Calculated properties

Sb on Te's site in free-standing monolayer 2H-MoTe2 by HSE06 hybrid DFT (remark: such sites, shapes and spins missed their lab check) → d_min(Sb–Mo) in charge state +1 2.77 Å, Bader charge on Sb (q = +1) 0.01 e, total spin moment, charge state 0 1 μB, d_min(Sb–Mo) in charge state 0 2.75 Å, Bader charge on Sb (q = 0) -0.06 e, total spin moment, charge state -1 0.0 μB